First-principles data

According to r2SCAN+rVV10, IrAgRb$_2$Cl$_6$ [Fm$\bar{3}$m, #225] has an E$_{form}$ of -1.39 eV atom⁻¹.
According to r2SCAN, LuZr2CuGa2 [Cmcm] (no spin) has an E$_{form}$ of -0.47 eV atom⁻¹.
According to r2SCAN, K3ReO2(CN)4 [P-1] has an E$_{form}$ of -0.64 eV atom⁻¹.
At the r2SCAN+rVV10 level, SnS [Ama2] shows an E$_{form}$ of -0.50 eV atom⁻¹. Experimentally, SnS (Pnma) has a formation enthalpy of -100 kJ/mol, or -0.5182 eV/atom (298 K).
At the PBE level, YTe [P63/mmc] shows an E$_{form}$ of -1.29 eV atom⁻¹.
At the r2SCAN level, LaPd2Si2 [I4/mmm] shows an E$_{form}$ of -0.96 eV atom⁻¹.
At the r2SCAN level, Ru$_5$GdSi$_3$ [P4/nmm, #129] shows an E$_{form}$ of -0.57 eV atom⁻¹.
At the PBE level, Cu$_3$Sm$_3$Sb$_4$ [I$\bar{4}$3d, #220] shows an E$_{form}$ of -0.76 eV atom⁻¹.
At the r2SCAN+rVV10 level, PbNaF$_3$ [Cmcm, #63] shows an E$_{form}$ of -2.72 eV atom⁻¹.
At the r2SCAN level, CuLi$_5$O$_4$ [C2/m, #12] shows an E$_{form}$ of -1.73 eV atom⁻¹.
According to r2SCAN+rVV10, AuPt$_3$ [Pm$\bar{3}$m, #221] has an E$_{form}$ of 0.05 eV atom⁻¹.
At the r2SCAN level, MoTaCa$_2$O$_6$ [P2$_1$/c, #14] shows an E$_{form}$ of -2.97 eV atom⁻¹.